Computed values

Sr₃FeGe₂O₉ [P3̄m1, #164]
functional: r²SCAN+U
magnetic moment at the Fe site: 3.63 μ_B

CrPt₆Ga [P4/mmm, #123]
functional: r²SCAN
magnetic moment at the Cr site: 3.13 μ_B

C24H22CuN4O4 [P-1]
functional: r²SCAN+rVV10
magnetic moment at the Cu site: 0.67 μ_B

RaPuO₄ [Pbcm, #57]
functional: r²SCAN+U
magnetic moment at the Pu site: 1.89 μ_B

Pu₂Hf₂O₅S₂ [I4/mmm, #139]
functional: r²SCAN
magnetic moment at the Pu site: 4.55 μ_B
magnetic moment at the S site: -0.05 μ_B

TiNiRuAl [F4̄3m, #216]
functional: r²SCAN
magnetic moment at the Ti site: 0.10 μ_B
magnetic moment at the Ni site: 0.50 μ_B
magnetic moment at the Ru site: 0.18 μ_B

Ti₃Co₂Ir [P4/mmm, #123]
functional: r²SCAN
magnetic moment at the Co site: 1.52 μ_B
magnetic moment at the Ir site: 0.06 μ_B

Mn₃SiC [Cmcm, #63]
functional: r²SCAN
magnetic moment at the Si site: -0.15 μ_B
magnetic moment at the C site: -0.25 μ_B